Computed values

We ran r²SCAN+U on the CoO5Zn4(11-20) surface [P3m1] (top layer CoO5Zn4, then CoO5Zn4, pattern: 1 of 2 that end so, from the bulk band edges) and found that its ionization energy is 5.8 eV.
We ran r²SCAN with HSE06 band edges on O vacancy in YScO3 [Ibca] (site 16f at 0.12 0.11 0.16, in the growth that favours it most) (remark: further charges may be stable) and found that its formation energy with Fermi level at valence band top (charge +2) is -6.92 eV, its formation energy with Fermi level at valence band top (charge +1) is -3.68 eV, its formation energy with Fermi level at valence band top (charge 0) is 0.50 eV and its formation energy with Fermi level at valence band top (charge -1) is 5.58 eV.